DFT results

tetragonal Ca-Y compound CaY<sub>4</sub> (#87) by r2SCAN → ρλ figure of merit along the worst transport axis 73.1 ×10⁻¹⁶ Ω m²
C12HNF10 (C2) by r2SCAN+rVV10 → C11 48.5 GPa, C12 4.8 GPa, C13 12.4 GPa, C22 31.6 GPa, C23 14.4 GPa, C33 21.6 GPa
triclinic SrZnF<sub>6</sub> (strontium zinc fluoride) (#2) by r2SCAN → ⟨q<sub>Bader</sub>⟩(Sr) 1.77 e, ⟨q<sub>Bader</sub>⟩(Zn) 1.57 e, ⟨q<sub>Bader</sub>⟩(F) -0.56 e
trigonal K<sub>3</sub>TcO<sub>5</sub> (potassium technetium oxide) (#152) by r2SCAN shifted to the HSE06 gap → long-wavelength limit of the optical refractive index n<sub>∞</sub> 1.94, ion-clamped dielectric constant 3.77, index of refraction at 589 nm 2.04, birefringence in the long-wavelength limit 0.021, refractive-index anisotropy at 589 nm 0.026, Abbe's number 12
orthorhombic TaAsO<sub>4</sub> (#52) by r2SCAN shifted to the HSE06 gap → long-wavelength limit of the optical refractive index n<sub>∞</sub> 2.15, ion-clamped dielectric constant 4.62, index of refraction at 589 nm 2.21, birefringence in the long-wavelength limit 0.175, refractive-index anisotropy at 589 nm 0.192, Abbe's number 25
orthorhombic Cu-Au-Ga compound Cu<sub>4</sub>AuGa (#59) by r2SCAN → C11 171 GPa, C12 141 GPa, C13 140 GPa, C22 214 GPa, C23 104 GPa, C33 214 GPa
RbHg2InTe4 (I222) by r2SCAN+rVV10 → minimum Hg–Te interatomic distance 2.66 Å, minimum In–Te interatomic distance 2.81 Å, minimum Rb–Te interatomic distance 3.79 Å
tetragonal Hf-Mn-In compound Hf<sub>4</sub>MnIn<sub>3</sub> (#123) by r2SCAN → ρλ figure of merit along the worst transport axis 37.7 ×10⁻¹⁶ Ω m², degree of spin polarization of the current 19 %